Q: What does PET-OMAD-S+D3(BJ) (machine-learned potential) give for Li2NaAs (Fm-3m)?
A: The lowest ω_opt(Γ) (< 0 if imaginary) is 177.9 cm⁻¹.

Q: What does PET-OMAD-S (machine-learned potential) give for B13Ge2 (R-3m) (remark: without LO-TO splitting)?
A: The highest optical phonon frequency at Γ is 956 cm⁻¹.

Q: What does LDA give for Na2TaNbO6 (R3) (remark: doubtful)?
A: The directional harmonic mean hole mass ⟨1/m_h*⟩⁻¹ is 2.292 m_e.

Task: estimate the r2SCAN result for Mg6S2Se3Te (P3m1).
Answer: CBM effective mass 0.24 m_e